Calculated properties

With DFT (r2SCAN), we obtain for the hafnium zirconium nitride Hf₅Zr₂N₇ in No. 139 an a-axis length of 3.213 Å and a length of lattice vector c of 31.79 Å.
With DFT (PBEsol), we obtain for a film, in (11-20) orientation, of radium oxide (~12 Å thick) an a-axis length of 6.715 Å, a cell length b of 6.725 Å, an average nearest-neighbor distance of 2.621 Å and a distance between the outermost atomic planes of 9.980 Å.